First-principles data

GGA-PBE gives a neutral Al monovacancy (V_Al) (site 2 of 3) in Al3GaO6 [Cm] (30-atom cell, from the pure elements) a formation energy E_f of 12.02 eV.

r²SCAN gives a neutral Ge monovacancy (V_Ge) (site 2 of 3) in Si5C2Ge3 [Cm] (30-atom cell, from the pure elements) a formation energy E_f of 2.16 eV.

r²SCAN predicts that neutral antisite Zn on the Sn sublattice (Zn_Sn) (site 2 of 2) in Sn2ZnMgO6 [R3] (40-atom cell, from the pure elements) has a formation energy E_f of 4.45 eV.

GGA-PBE predicts that a neutral H interstitial in 2H-WSe2 [P63/mmc] (24-atom cell, Se-rich) (remark: doubtful: it includes the strain energy of another functional's geometry) has a formation energy E_f of 1.23 eV.

GGA-PBE gives the neutral Li interstitial (Li_i) in zinc-blende SiC (54-atom cell, Si-rich) (remark: doubtful) a formation energy E_f of 1.71 eV.

GGA-PBE gives neutral antisite Nb on the Ti sublattice (Nb_Ti) in NbTaTiC3 [Imm2] (30-atom cell, from the pure elements) (remark: doubtful: it includes the strain energy of another functional's geometry) a formation energy E_f of 1.01 eV.

GGA-PBEsol gives a neutral Nb-on-Ta antisite (site 1 of 2) in Ta3NbC4 [Pmmm] (32-atom cell, from the pure elements) a formation energy E_f of 0.04 eV.

DFT-LDA gives a neutral In vacancy (site 2 of 2) in In2GaSb3 [P3m1] (24-atom cell, from the pure elements) a formation energy E_f of 2.11 eV.

GGA-PBE gives a neutral Ca monovacancy (V_Ca) in rock-salt CaTe (32-atom cell, Te-rich) a formation energy E_f of 1.91 eV.

r²SCAN predicts that neutral antisite Sb on the As sublattice (Sb_As) in In2AsSb [P3m1] (36-atom cell, from the pure elements) has a formation energy E_f of 0.24 eV.

PET-OMat-S+D3(BJ) (machine-learned potential) predicts that a neutral Al monovacancy (V_Al) in AlGa3PAs3 [Pm] (32-atom cell, from the pure elements) has a formation energy E_f of 3.65 eV.

vdW-DF predicts that the neutral Li interstitial (Li_i) in MoWTe4 [P-6m2] (24-atom cell, from the pure elements) (remark: doubtful: it includes the strain energy of another functional's geometry) has a formation energy E_f of 0.38 eV.

GGA-PBE predicts that a neutral O vacancy (next to 4 Zr) in HfZr4O10 [I4/m] (45-atom cell, from the pure elements) has a formation energy E_f of 5.69 eV.

PBE+D3 gives a neutral N interstitial in GaAlN2 [C222] (under -1.5% of biaxial strain in the (110) plane ({100} on the underlying cubic axes), 32-atom cell, from the pure elements) (remark: doubtful: it includes the strain energy of another functional's geometry) a formation energy E_f of 5.22 eV.

MACE-MPA-0+D3(BJ) (machine-learned potential) gives a neutral Cu monovacancy (V_Cu) (site 1 of 2) in SnCu2MgTe4 [I-4] (32-atom cell, from the pure elements) a formation energy E_f of 0.32 eV.

GGA-PBEsol gives a neutral Y interstitial (Y_i) in half-Heusler BiNiY (24-atom cell, from the pure elements) a formation energy E_f of 2.93 eV.

GGA-PBE predicts that a neutral Sc monovacancy (V_Sc) (site 1 of 2) in GaInSc4N6 [C2/m] (24-atom cell, from the pure elements) has a formation energy E_f of 8.59 eV.

PBE+D3(BJ) gives a neutral Na monovacancy (V_Na) in NaCl-type NaI (32-atom cell, Na-rich) a formation energy E_f of 3.75 eV.

MACE-MPA-0+D3(BJ) (machine-learned potential) predicts that a neutral Mo monovacancy (V_Mo) (next to 3 S and 3 Te) in MoWS2Te2 [P3m1] (36-atom cell, from the pure elements) has a formation energy E_f of 2.85 eV.

PET-MAD-S 1.6 (machine-learned potential) gives a neutral Li monovacancy (V_Li) in MgSr4Li [I422] (24-atom cell, from the pure elements) a formation energy E_f of 0.38 eV.

PBE+D3(BJ) predicts that a neutral K monovacancy (V_K) (next to 6 Cl) in K3Cl2Br [P-6m2] (24-atom cell, from the pure elements) (remark: doubtful: it includes the strain energy of another functional's geometry) has a formation energy E_f of 5.11 eV.

GGA-PBE gives a neutral W vacancy in ZrW2 [Fd-3m] (24-atom cell, W-rich) a formation energy E_f of 4.09 eV.

GGA-PBE gives the neutral Cu interstitial (Cu_i) in BAlSb2 [R3m] (28-atom cell, from the pure elements) a formation energy E_f of 1.29 eV.

PET-OMat-S (machine-learned potential) predicts that a neutral Rb interstitial in rock-salt RbBr [Fm-3m] (32-atom cell, Br-rich) has a formation energy E_f of 4.93 eV.